According to one-shot HSE06 on r2SCAN+rVV10 orbitals and geometries, a free-standing (-111) film of 6 cation layers cut from monoclinic (P21/c) ZrO2 (with 2 H2O taken up on each face, doped with 2 N for O and 1 O vacancy per 44 Å² cell, dopants in the outermost cation layer) (remark: the same calculation in r2SCAN+rVV10 missed its lab check) has a segregation energy E_seg relative to the slab center (negative = favorable) of -1.906 eV per N.

At the r2SCAN+rVV10 level, a slab model of the orthorhombic Pca21 HfO2 (001) surface (free-standing, 6 cation layers) (polar axis c, 1×2 cell, with 2 × (OH⁻ added on the positive face and H⁺ added on the negative face), doped with 2 N for O and 1 O vacancy per 52 Å² cell, dopants in the outermost cation layer at the polarization's positive face) (remark: this method missed its lab check; includes a lasting rearrangement of the host; the doped film is only metastable with the dopants in the middle; includes a rearrangement of a face with the dopants in the middle) shows a segregation energy E_seg relative to the slab center (negative = favorable) of -0.759 eV per N.

According to LDA on r2SCAN+rVV10 geometries, a slab model of the monoclinic Hf0.5Zr0.5O2 (-111) surface (P21/c, free-standing, 6 cation layers) (Hf and Zr in alternate planes, with 2 H2O taken up on each face, doped with 2 N for O and 1 O vacancy per 44 Å² cell, dopants in the second cation layer at the face with the higher vacuum level before doping) (remark: the same calculation in r2SCAN+rVV10 missed its lab check) has a segregation energy E_seg relative to the slab center (negative = favorable) of -0.063 eV per N.